First-principles data

r2SCAN+rVV10 gives the band of the symmetric Si-C stretch of CH3 bonded to Si (mixed with the motion of the slab's own bonds; one mode per cell) at the reacting site after the step SiMe3(NMe2) → SiMe3* + NMe2* on bare low-quartz SiO<sub>2</sub>(0001) closed by Si-O-Si bridges (1.4 nm² supercell) (remark: such values missed their lab check in r2SCAN+rVV10; the product may have lower forms; less sure, as it couples to atoms that were held) a vibrational frequency in the harmonic approximation of 606 cm-1 and a harmonic frequency ω of the deuterated analog (D for H) of 550 cm-1.

transition-state theory on RPBE with PBEsol's prefactor gives a single Pt adatom at an A step (with a square microfacet) of Pd(111) (remark: the same calculation in r2SCAN+rVV10 missed its lab check on barriers; the adatom is metastable, as it's lower once it enters or rearranges the surface; the slab's magnetism may be an artefact) a Γ<sub>hop</sub> per path on the terrace at 25 °C of 1.1e+10 s⁻¹ and a Γ<sub>hop</sub> per path on the terrace at 100 °C of 3.1e+10 s⁻¹.

r2SCAN+rVV10 on rev-vdW-DF2 geometries predicts that an ordered monolayer of the phosphonic acid C11H26NO3P (R-PO(OH)2 → RPO3H* + H*, R = 11-aminoundecyl, H* on a surface anion) on adsorbate-free rutile-type SnO<sub>2</sub>(110) (remark: not checked against measurements; sensitive to the slab's thickness; a small difference, which magnifies errors; at one density or more, a proton has passed between the heads, so the equation gives their average form; at one density or more, protons moved, so the layer isn't quite the equation's product) has a reaction energy per additional molecule as coverage goes from 2.33 to 3.11 nm⁻² (negative if favourable) of -3.3 eV.

r2SCAN + T-matrix and Boltzmann transport gives iron at the carbon position in beta-SiC (charge state +3, 3 unpaired electrons, off-site Fe resembling a vacancy-interstitial pair, free-carrier scattering neglected, defect concentration 1 × 10²⁰ cm⁻³) (remark: this method missed its lab check on dopants that give free carriers; leaves out scattering by the defect's spin or reorientation) a ⟨τ<sub>ph</sub>-def⁻¹⟩ at 2 THz (mass difference only) of 0.18 ns⁻¹, a ⟨τ<sub>ph</sub>-def⁻¹⟩ at 3 THz (mass difference only) of 1.1 ns⁻¹, a ⟨τ<sub>ph</sub>-def⁻¹⟩ at 4 THz (mass difference only) of 4.6 ns⁻¹, a ⟨τ<sub>ph</sub>-def⁻¹⟩ at 6 THz (mass difference only) of 60 ns⁻¹, a ⟨τ<sub>ph</sub>-def⁻¹⟩ at 8 THz (mass difference only) of 120 ns⁻¹ and a ⟨τ<sub>ph</sub>-def⁻¹⟩ at 12 THz (mass difference only) of 46 ns⁻¹.